the gas-phase dissociative ionization e⁻ + NH2I → NHI⁺ + H + 2 e⁻
functional: ωB97M-V//ωB97X-D3(BJ)
remark: not checked against measurements; a ground state's spin is unsure
0 K thermochemical limit for the reaction: 13.63 eV

the gas-phase ion-pair formation e⁻ + MoCpMe → MoCp⁺ + CH3⁻ + e⁻
functional: ωB97M-V//ωB97X-D3(BJ)
remark: not checked against measurements
0 K thermochemical limit for the reaction: 8.73 eV

dissociative ionization of gas-phase H<sub>3</sub>PO<sub>4</sub> by electron impact to give HOPO<sub>2</sub>OH⁺ + H + 2e⁻, parent molecule: phosphoric acid
functional: r2SCAN-D4//ωB97X-D3(BJ)
remark: not checked against measurements
0 K thermochemical limit for the reaction: 15.23 eV

reaction RuF3(NH2)(g) + e⁻ → RuF3⁻(g) + NH2(g)
functional: PBE0-D3(BJ)//ωB97X-D3(BJ)
remark: not checked against measurements; a ground state's spin is unsure
0 K thermochemical limit for the reaction: -0.30 eV

the gas-phase dissociative electron attachment e⁻ + C2H5 → CH3CH⁻ + H, parent molecule: ethyl radical
functional: CCSD(T)//ωB97X-D3(BJ)
remark: not checked against measurements
0 K thermochemical limit for the reaction: 4.22 eV

gas-phase negative-ion formation process SO + e⁻ → O⁻ + S
functional: PBE0-D3(BJ)//ωB97X-D3(BJ)
remark: not checked against measurements
0 K thermochemical limit for the reaction: 4.04 eV

gas-phase dissociative ionization e⁻ + RhCp(CO)(CNMe) → RhCp(CNMe) + CO⁺ + 2 e⁻, CNMe: methyl isocyanide
functional: B2GP-PLYP-D3(BJ)//ωB97X-D3(BJ)
remark: not checked against measurements; a ground state's spin is unsure
0 K thermochemical limit for the reaction: 16.86 eV

the gas-phase ion-pair formation e⁻ + AlBr3 → AlBr2⁺ + Br⁻ + e⁻
functional: r2SCAN-D4//ωB97X-D3(BJ)
remark: not checked against measurements
0 K thermochemical limit for the reaction: 8.48 eV

gas-phase dissociative ionization e⁻ + AlMe2(tBu) → AlMe2 + tBu⁺ + 2 e⁻
functional: r2SCAN-D4//ωB97X-D3(BJ)
remark: not checked against measurements
0 K thermochemical limit for the reaction: 9.37 eV

process e⁻ + C<sub>2</sub>F<sub>5</sub> → CF<sub>3</sub> + CF<sub>2</sub>⁻ (dissociative attachment, gas phase), parent molecule: pentafluoroethyl radical
functional: ωB97M-V//ωB97X-D3(BJ)
remark: not checked against measurements
0 K thermochemical limit for the reaction: 2.23 eV

gas-phase dissociative attachment (e + AsO(OH)<sub>2</sub> → OH + AsO(OH)⁻)
functional: B2GP-PLYP-D3(BJ)//ωB97X-D3(BJ)
remark: not checked against measurements
0 K thermochemical limit for the reaction: 0.51 eV

gas-phase dissociative attachment (e + SnF(NH<sub>2</sub>)<sub>3</sub> → NH<sub>2</sub> + SnF(NH<sub>2</sub>)<sub>2</sub>⁻)
functional: ωB97M-V//ωB97X-D3(BJ)
remark: not checked against measurements
0 K thermochemical limit for the reaction: 0.54 eV

gas-phase ion-pair formation e⁻ + HfCpBr → HfBr⁺ + Cp⁻ + e⁻
functional: PBE0-D3(BJ)//ωB97X-D3(BJ)
remark: not checked against measurements; a ground state's spin is unsure
0 K thermochemical limit for the reaction: 9.85 eV

gas-phase reaction e + BClI → BCl + I⁺ + 2e
functional: ωB97M-V//ωB97X-D3(BJ)
remark: not checked against measurements
0 K thermochemical limit for the reaction: 12.01 eV

gas-phase reaction e + Ge(O)H<sub>2</sub> → GeH<sub>2</sub> + O⁺ + 2e
functional: r2SCAN-D4//ωB97X-D3(BJ)
remark: not checked against measurements
0 K thermochemical limit for the reaction: 18.39 eV

B(SiH<sub>3</sub>)⁺ + SiH<sub>3</sub> + 2e⁻ channel in electron ionization of gas-phase B(SiH<sub>3</sub>)<sub>2</sub>
functional: B2GP-PLYP-D3(BJ)//ωB97X-D3(BJ)
remark: not checked against measurements
0 K thermochemical limit for the reaction: 11.44 eV

gas-phase dissociative electron attachment e⁻ + Zr(OMe)2 → Zr(OMe)⁻ + OCH3
functional: B2GP-PLYP-D3(BJ)//ωB97X-D3(BJ)
remark: not checked against measurements; a ground state's spin is unsure; spin-contaminated
0 K thermochemical limit for the reaction: 4.75 eV

the gas-phase dissociative ionization e⁻ + HfMe → Hf + CH3⁺ + 2 e⁻
functional: PBE0-D3(BJ)//ωB97X-D3(BJ)
remark: not checked against measurements; an atom's spin-orbit lowering may be too small
0 K thermochemical limit for the reaction: 12.95 eV

gas-phase reaction e + SiCl<sub>2</sub>(CO) → SiCl(CO) + Cl⁺ + 2e
functional: CCSD(T)//ωB97X-D3(BJ)
remark: not checked against measurements
0 K thermochemical limit for the reaction: 16.78 eV

gas-phase ion-pair formation e⁻ + Si(tBu)Cl2 → Si(tBu)Cl⁺ + Cl⁻ + e⁻
functional: CCSD(T)//ωB97X-D3(BJ)
remark: not checked against measurements
0 K thermochemical limit for the reaction: 7.96 eV

gas-phase DEA reaction WOCl<sub>4</sub>(AsH<sub>3</sub>) + e⁻ → WCl<sub>4</sub>(AsH<sub>3</sub>)⁻ + O
functional: r2SCAN-D4//ωB97X-D3(BJ)
remark: not checked against measurements
0 K thermochemical limit for the reaction: 4.09 eV

gas-phase dissociative electron attachment e⁻ + Mo(iPrCp)2H → Mo(iPrCp)2⁻ + H
functional: ωB97M-V//ωB97X-D3(BJ)
remark: not checked against measurements
0 K thermochemical limit for the reaction: 2.11 eV

the gas-phase dissociative ionization e⁻ + TaHCl → TaCl⁺ + H + 2 e⁻
functional: PBE0-D3(BJ)//ωB97X-D3(BJ)
remark: not checked against measurements; a ground state's spin is unsure
0 K thermochemical limit for the reaction: 10.28 eV

gas-phase dissociative electron attachment e⁻ + Si(NMe2)4 → Si(NMe2)3 + NMe2⁻
functional: B2GP-PLYP-D3(BJ)//ωB97X-D3(BJ)
remark: not checked against measurements
0 K thermochemical limit for the reaction: 3.74 eV